Simulation summary

At the BLYP level, TiW2NbSi4 (Pmm2) (remark: doubtful: it relaxed to a cell whose proportions differ from the given one's by over 8%) shows a volume of 16.1 Å³/atom.
According to GW (G0W0@PBE), Al4Sb3As (P-43m) has a calculated bandgap of 1.32 eV.
According to DFT-PBE, CoPd2Mn (Cm) has a density ρ of 9.629 g/cm³, an average distance from each atom to its closest neighbor of 2.613 Å, a cell length a of 9.065 Å, a lattice parameter b of 2.774 Å, a c-axis lattice parameter of 4.623 Å and a β (conventional cell) of 104.3 degrees.
At the MACE-MPA-0 (machine-learned potential) level, Y2HfGeO7 (Cm) shows a volume of 15.5 Å³/atom.